gaseous TeCl3, name: tellurium trichloride | B2GP-PLYP-D3(BJ)//ωB97X-D3(BJ) (remark: not checked against measurements) | vertical ionization energy: 9.21 eV | adiabatic ionization energy: 7.79 eV | vertical electron affinity: 2.96 eV | anion vertical detachment energy: 3.88 eV